First-principles data

r2SCAN gives Mg6PtBi2 (P-62m) a Bader partial charge averaged over Mg sites of 1.50 e, a Bader partial charge averaged over Pt sites of -4.44 e and a Bader partial charge averaged over Bi sites of -2.28 e. r2SCAN gives La5Si2B8 (P4/mbm, no. 127) a plasma frequency ωp of 2.49 eV, a Fermi-surface rms average of vF of 3.42 ×10⁵ m/s, a ρλ of 29.4 ×10⁻¹⁶ Ω m², a smallest principal plasma frequency of 0.98 eV, an ωp,max of 2.97 eV and a figure of merit ρλ along the optimal transport axis of 21.0 ×10⁻¹⁶ Ω m². r2SCAN gives MgAu2Zn2Ga2 (C2/m, no. 12) an imaginary part of the interband dielectric function at 0.5 eV of 38, an imaginary part of the interband dielectric function at 0.75 eV of 27, an imaginary part of the interband dielectric function at 1 eV of 20, an imaginary part of the interband dielectric function at 1.25 eV of 17, an imaginary part of the interband dielectric function at 1.5 eV of 18 and an imaginary part of the interband dielectric function at 2 eV of 24. r2SCAN gives AgZn (I41/amd) an Ag–Zn nearest-neighbor distance of 2.72 angstrom. r2SCAN predicts that MgAgZn3 (P21/m) has a stiffness coefficient c11 of 96.0 GPa, a stiffness coefficient c12 of 56.4 GPa, a stiffness coefficient c13 of 71.6 GPa, a stiffness coefficient c22 of 144 GPa, a stiffness coefficient c23 of 48.1 GPa and a stiffness coefficient c33 of 122 GPa. r2SCAN gives KAmHP3O10 (P-1) an absolute difference between majority- and minority-spin VBM energies of 2.05 eV and a CBM offset between the two spin channels of 2.59 eV. r2SCAN gives Zr3SbN (Cmcm) a density of states at the Fermi energy of 0.40 per eV per atom. r2SCAN+rVV10 gives C5H13N3O3 (P-1, no. 2) a hole mass 14° off [110] of 14 m_0 and a hole mass 16° off [1−10] of 36 m_0. r2SCAN+U gives Ca2LaFe3O8 (Pmc21, no. 26) a mean atoms-in-molecules (AIM) basin volume for Ca of 11.7 Å^3, a mean atoms-in-molecules (AIM) basin volume for La of 17.4 Å^3, a mean atoms-in-molecules (AIM) basin volume for Fe of 8.2 Å^3 and a mean atoms-in-molecules (AIM) basin volume for O of 13.4 Å^3. r2SCAN gives antiperovskite Ce3AlN (remark: metallic, and in good metals electrons carry most of the heat) a Pugh's ratio B/G of 1.00, a speed of longitudinal sound waves of 4.14 km s⁻¹, a speed of sound (transverse waves) of 2.71 km s⁻¹, an average sound speed v_avg of 2.97 km s⁻¹, a TD of 308 K and a theoretical minimum κL of 0.64 W/m-K. r2SCAN gives Y3Pt3Ga8 (C2/m, no. 12) a L* (CIELAB colour) of 80, a CIELAB red-green coordinate a* of 0.00, a CIELAB b* of 3 and a C* value in CIELAB color space of 3. r2SCAN gives orthorhombic magnesium tin nitride an electric field gradient Vzz at Mg of -0.37 ×10²¹ V/m², a quadrupole asymmetry parameter for magnesium of 0.69, a modulus of the magnesium nuclear quadrupole coupling e²Qq/h of 1.77 MHz, a highest-frequency Mg NQR line of 0.492 MHz, an electric field gradient Vzz at Sn of -1.91 ×10²¹ V/m² and a quadrupole asymmetry parameter for tin of 0.79. r2SCAN predicts that ZrTa2Sn (Cmcm, no. 63) has a plasma frequency ωp of 3.91 eV, a Fermi-surface rms average of vF of 4.60 ×10⁵ m/s, a ρλ of 15.7 ×10⁻¹⁶ Ω m², a smallest principal plasma frequency of 2.31 eV, an ωp,max of 4.86 eV and a figure of merit ρλ along the optimal transport axis of 10.2 ×10⁻¹⁶ Ω m². r2SCAN+U gives RaMnF5 (P212121, no. 19) a mean atoms-in-molecules (AIM) basin volume for Ra of 26.7 Å^3, a mean atoms-in-molecules (AIM) basin volume for Mn of 7.6 Å^3 and a mean atoms-in-molecules (AIM) basin volume for F of 14.2 Å^3. r2SCAN gives Ir-193 Mossbauer data on YCoIrB2 (I-4m2, no. 119) an iridium isomer shift referenced to metallic iridium of 1.26 mm/s. r2SCAN + SOC gives Ba3TeSe2 (P-3m1, no. 164) a valence-band spin-orbit splitting ΔSO of 0.62 eV, a SOC-induced valence-band spin splitting of 0.00 meV, an α (VB spin splitting) of 0.00 eV Å, a conduction-band spin splitting Δc of 0.00 meV and a spin-splitting strength α in the conduction band of 0.00 eV Å.